DFT results

Q: What does DFT (r2SCAN) give for the vanadium sesquisulfide (11-1) surface (space group P-1, no. 2) (outermost layer 3 S, subsurface 4 V)?
A: The tensile surface stress averaged over directions is 0.5 N/m.

Q: What does r2SCAN with HSE06 band edges give for a Bi-on-Ti antisite defect in bismuth tetratitanate (space group C2/c, no. 15) (site (0.15, 0.26, 0.02), multiplicity 8, Wyckoff letter f)?
A: The transition level above valence band (+1/-1) is 1.79 eV and the transition level below conduction band (+1/-1) is 1.80 eV.

Task: estimate the r2SCAN+rVV10 with HSE06 band edges result for an Au vacancy in AuBaLaSe2Te (space group Cmcm, no. 63) (defect formation energy minimized over growth conditions).
Answer: formation energy with Fermi level in mid gap 0.15 eV

Q: What does hybrid DFT (HSE06) give for the delafossite silver ferrite (11-20) surface (space group R-3m, no. 166) (outermost layer AgFeO2, subsurface AgFeO2, from the bulk band edges)?
A: The ionization energy is 5.82 eV.

Q: What does r2SCAN with HSE06 band edges give for V on Ga's site in Bi3Ga5O12 (space group Ia-3d) (site 24d at 0.38 0 0.25) (remark: further charges may be stable)?
A: The emission width at 300 K (hole capture at charge +1) is 0.70 eV.

Q: What does r2SCAN+rVV10 with HSE06 band edges give for La on Sr's site in Sr4SbAsO (space group I4mm) (site 4b at 0 0.5 0.16, in the growth that favours it most)?
A: The formation energy with Fermi level at valence band top (charge +1) is -1.24 eV and the formation energy with Fermi level at valence band top (charge 0) is 0.49 eV.

Q: What does hybrid DFT (HSE06) give for the (10-13) surface of InGeTe3 (space group P-31m) (ending in Te over Te, half a plane of Ge, Te, In, Te and Te, from the bulk band edges)?
A: The ionization energy is 5.60 eV.

Task: estimate the r2SCAN with HSE06 band edges result for Se vacancy in GaPSeS3 (space group P1) (in the growth that favours it most).
Answer: formation energy with Fermi level in mid gap 1.51 eV

Q: What does DFT (r2SCAN) give for the silver titanate (110) surface (space group C2/c, no. 15) (outermost layer a half layer of Ag, subsurface O)?
A: The outer atoms move out from slab middle (Ag) is -0.36 Å.

Q: What does DFT (r2SCAN) give for a neutral Cu vacancy in BeCu2S4Si (space group I-42m, no. 121) (Cu-rich conditions)?
A: The formation energy is 0.40 eV.

Task: estimate the r2SCAN with HSE06 band edges result for a substitutional F impurity at the O site in LaO9V3 (space group P21/m, no. 11) (Wyckoff 4f, x = 0.28, y = 0.11, z = 0.78, most favourable chemical potentials for this defect).
Answer: formation energy with Fermi level at valence band top (charge +1) -2.11 eV, formation energy with Fermi level at valence band top (charge 0) 0.33 eV and formation energy with Fermi level at valence band top (charge -1) 4.49 eV

Task: estimate the DFT (r2SCAN) result for Zr on Hf's site next to a vacancy of Hf in HfO2 (space group Pca21) (remark: Zr_Hf–v_Hf(-4) may not be converged; Zr_Hf–v_Hf can rearrange into a lower defect; v_Hf(-4) may not be converged; v_Hf can rearrange into a lower defect).
Answer: binding energy (positive if they attract) (Zr_Hf(0) + v_Hf(-4) → Zr_Hf–v_Hf(-4)) 0.11 eV

Task: estimate the r2SCAN+rVV10 result for Br2S2Ta (space group P-1, no. 2).
Answer: exfoliation energy 14.4 meV/Å², exfoliation energy 54 meV/atom and layer ionisation energy 5.64 eV

Task: estimate the r2SCAN+rVV10 with HSE06 band edges result for a substitutional Si impurity at the As site in As4Ba2Sr3 (space group P21/c, no. 14) (4e site at (0.0, 0.11, 0.61), most favorable growth conditions for the defect).
Answer: formation energy with Fermi level at valence band top (charge -1) 1.12 eV

Q: What does r2SCAN with HSE06 band edges give for Ga vacancy in α-Ga2O3 (space group R-3c)?
A: The transition level above valence band (-2/-3) is 2.41 eV and the transition level below conduction band (-2/-3) is 2.21 eV.

Task: estimate the r2SCAN with HSE06 band edges result for a native O interstitial in lithium orthoantimonate (space group P2/c, no. 13) (remark: further charges may be stable).
Answer: transition level above valence band (+1/0) 1.91 eV, transition level below conduction band (+1/0) 3.24 eV, transition level above valence band (0/-2) 4.12 eV and transition level below conduction band (0/-2) 1.03 eV

Q: What does r2SCAN with HSE06 band edges give for a substitutional Mg impurity at the Al site in alpha-AlLiO6Si2 (remark: further charges may be stable)?
A: The emission width at 300 K (electron capture at charge 0) is 0.88 eV.

Q: What does DFT (r2SCAN) give for a neutral Pd vacancy in MnP-type PdSi (space group Pnma) (Pd-rich)?
A: The unrelaxed formation energy is 2.63 eV and the change of net moment is 0.0 μB.

Task: estimate the DFT (r2SCAN) result for the zinc(II) sulfide (11-20) surface (space group P63mc, no. 186) (outermost layer ZnS, subsurface ZnS, from the bulk band edges).
Answer: ionization energy 6.33 eV
Measurements on ZnS (phase not stated) find an ionisation energy of 7.5 eV (photothreshold).

Q: What does DFT (r2SCAN) give for cubic BaO3V?
A: The nearest neighbours (V–O) is 1.97 Å and the nearest neighbours (Ba–O) is 2.78 Å.

Q: What does hybrid DFT (HSE06) give for the Mg-vacancy pair (Mg(Ga)–V(Ga)) in 3C-gallium(III) phosphide (remark: Mg_Ga–v_Ga(-1) can rearrange into a lower defect; Mg_Ga–v_Ga can rearrange into a lower defect)?
A: The transition level above valence band (-1/-2) is 0.75 eV and the transition level below conduction band (-1/-2) is 1.49 eV.

Task: estimate the r2SCAN+rVV10 result for the Gd2(C3H2O6)3·6H2O (0001) surface (space group R32, no. 155) (outermost layer 3 H, subsurface 3 H, 3 O and Gd).
Answer: surface energy 0.37 J/m2

Task: estimate the hybrid DFT (HSE06) result for the Sn-N pair (Sn(Ga)–N(i)) in wurtzite gallium(III) nitride (space group P63mc, no. 186).
Answer: transition level above valence band (+2/+1) 1.32 eV, transition level below conduction band (+2/+1) 1.88 eV, transition level above valence band (+1/0) 1.84 eV and transition level below conduction band (+1/0) 1.36 eV

Q: What does hybrid DFT (HSE06) give for a substitutional F impurity at the S site in S3SnZr (space group Pnma, no. 62) (4c site (0.17, 0.25, 0.49))?
A: The transition level above valence band (+1/0) is 1.50 eV and the transition level below conduction band (+1/0) is 0.02 eV.

Q: What does hybrid DFT (HSE06) give for the vacancy-vacancy pair (V(O)–V(O)) in rutile titania (space group P42/mnm, no. 136) (remark: sensitive to the host's soft mode; v_O–v_O(+4) may not be converged)?
A: The transition level above valence band (+4/0) is 3.16 eV and the transition level below conduction band (+4/0) is 0.22 eV.

Q: What does r2SCAN+rVV10 give for MnSTe (space group P2/m, no. 10)?
A: The exfoliation energy is 25.1 meV/Å², the exfoliation energy is 91 meV/atom, the layer states at Fermi level is 0.32 per eV per atom, the layer work function is 4.97 eV and the layer net moment is 3.13 μB per formula unit.

Task: estimate the r2SCAN with HSE06 band edges result for As on Si's site in Mg2SnSiP4 (space group I-4).
Answer: emission width at 300 K (hole capture at charge 0) 0.28 eV

Task: estimate the r2SCAN+rVV10 result for NaTcCl4 (space group P-1).
Answer: formation energy -1.36 eV/atom

Q: What does r2SCAN with HSE06 band edges give for a substitutional As impurity at the S site in PSY (space group Pnma, no. 62) (4c site at fractional coordinates (0.49, 0.25, 0.69), growth optimized for forming this defect)?
A: The formation energy with Fermi level in mid gap is 1.35 eV.

Q: What does hybrid DFT (HSE06) give for the Ge-N pair (Ge(Y)–N(O)) in cubic yttrium(III) oxide?
A: The metastable transition level above valence band (+3/+2) is 1.97 eV, the metastable transition level below conduction band (+3/+2) is 3.69 eV, the metastable transition level above valence band (+2/+1) is 1.74 eV, the metastable transition level below conduction band (+2/+1) is 3.92 eV, the metastable transition level above valence band (0/-1) is 4.55 eV and the metastable transition level below conduction band (0/-1) is 1.11 eV.

Task: estimate the DFT (r2SCAN) result for the In2Pt3 (10-11) surface (space group P63/mmc, no. 194) (outermost layer PtIn, subsurface In2Pt3).
Answer: surface energy 1.27 J/m2

Task: estimate the hybrid DFT (HSE06) result for a substitutional O impurity at the As site in As2IrRhTi2 (space group Pm, no. 6) (1a (0.37, 0, 0.12)).
Answer: transition level above valence band (-1/-2) 0.98 eV, transition level below conduction band (-1/-2) 0.75 eV, transition level above valence band (-2/-3) 1.38 eV and transition level below conduction band (-2/-3) 0.35 eV